| Formula | Functional | Minimum bond length from adsorbed-species carbon to surface rhodium [angstrom] | Minimum bond length from adsorbed-species oxygen to surface rhodium [angstrom] | Intramolecular C–H bond length of the adsorbed species [angstrom] | Carbon–carbon bond length in the adsorbate [angstrom] | Intramolecular C–O bond length of the adsorbed species [angstrom] |
|---|---|---|---|---|---|---|
| CH2CO adsorbed on Rh(211) | rev-vdW-DF2 | 2.07 | 2.10 | 1.10 | 1.48 | 1.36 |